| formula | symmetry | theory | result |
|---|---|---|---|
| Co3Ni3Cu | P63/m | r2SCAN | states at the Fermi level per eV per atom of its element (Co 3d) 0.89; states at the Fermi level per eV per atom of its element (Ni 3d) 0.90; states at the Fermi level per eV per atom of its element (Cu 3d) 0.21 |
| Y2SbS | R-3m | r2SCAN+rVV10 | mean interband ε2 from 800 to 2500 nm 10 |
| C6H3ClN2O4 | P2_12_12_1 | r2SCAN + SOC | r2SCAN gap with the coupling 2.37 eV |
| NbF4 | I4/mmm | r2SCAN+rVV10 | largest spin moment within a sphere 0.41 μB |